crystal & space group & case & method & remark & result \\
\hline
Hf5Pd3 & P4/mmm & Ni substituting for Pd (site 1 of 2), 1 in 12 & DFT (r2SCAN) & - & energy of substitution 0.8 eV \\
MoWS$_{3}$Te & Pm, monoclinic & neutral Mo$_{W}$ (next to 5 S and 1 Te), 24-atom cell, from the pure elements & vdW-DF2 & doubtful: it includes the strain energy of another functional's geometry & energy of formation -0.3 eV \\
AuAg$_{5}$La$_{2}$Ca & Amm2, orthorhombic & - & PET-OMat-S (machine-learned potential) & - & formation energy per atom -0.4 eV atom⁻¹ \\
Pd$_{3}$CaBa$_{2}$O$_{6}$ & Fmmm, orthorhombic & Bi$_{Pd}$ (site 2 of 2), 1 in 6 & hybrid DFT (HSE06) & - & length of lattice vector a 9.129 angstrom; unit-cell parameter b 11.75 angstrom; c 15.11 angstrom; average distance from the dopant site to its 4 nearest neighbors 2.337 angstrom; relative change in volume per atom 7.072 % \\
UNi2Al3 & Cmmm & neutral Al vacancy (site 2 of 2), 36-atom cell, from the pure elements & SevenNet-0 (machine-learned potential) & - & energy of formation 1.7 eV \\
ZnMn2SnO6 & R3 & - & hybrid DFT (HSE06) & doubtful & calculated width of the largest electronic gap close to E$_{F}$ 1.131 eV \\
Y2ZnMnO6 & C2/m & - & optB86b-vdW & - & maximum local spin moment 2.670 μ_B \\
IrTiSi & P31m, trigonal & W$_{Ti}$, 1 in 9 & PET-OMat-S (machine-learned potential) & - & energy of substitution 1.6 eV \\
RuKO$_{3}$ & R$\bar{3}$m, rhombohedral & (10$\bar{1}$1) surface plane, 17.9 Å film & hybrid DFT (HSE06) & doubtful & CBM depth below vacuum 3.2 eV \\
V15PbAl8C8 & P3m1 & - & DFT-LDA & - & N(E) within ~0.4 eV of E$_{F}$ 0.561 states/eV per atom \\
Mo$_{2}$CaSrO$_{8}$ & I$\bar{4}$m2, tetragonal & neutral V$_{Mo}$ (site 2 of 2), 36-atom cell, from the pure elements & DFT (r2SCAN) & - & energy of formation 16.6 eV \\
RuTaLiSi & F$\bar{4}$3m, cubic & - & r2SCAN+SOC & - & atomic volume 14 Å3/atom \\
SiO$_{2}$ & P6$_{3}$22, hexagonal & Pt$_{Si}$, 1 in 12 & hybrid DFT (HSE06) & - & length of lattice vector a 4.986 angstrom; c 8.770 angstrom; average distance from the dopant site to its 4 nearest neighbors 1.917 angstrom; relative change in volume per atom -1.231 % \\
Bi$_{4}$Cu$_{3}$La$_{3}$ & I$\bar{4}$3d, cubic & As$_{Bi}$, 1 in 16 & hybrid DFT (HSE06) & - & energy of substitution -0.3 eV \\
Sn$_{2}$Pb$_{3}$SeTe$_{4}$ & I4/mmm, tetragonal & (110) surface plane, 9.5 Å film & DFT (r2SCAN) & - & γ$_{surf}$ 0.2 J m⁻² \\
In$_{2}$Pd$_{4}$ZrHf & P$\bar{6}$m2, hexagonal & (11$\bar{2}$0) surface plane, 8.9 Å film & DFT (r2SCAN) & - & nearest-neighbor distance averaged over all atoms 2.702 angstrom; film thickness (nucleus to nucleus) 7.193 angstrom; minimum distance between any two atoms 2.642 angstrom \\